DFT results

r²SCAN+rVV10 run on TaLiTeO₆ [R3] finished: calculated Kane energy at the minimum direct band gap = 0.12 eV
r²SCAN run on ordered As₂Te₁.₅S₁.₅ [Pmc2₁] finished: calculated Kane energy at the minimum direct band gap = 0.87 eV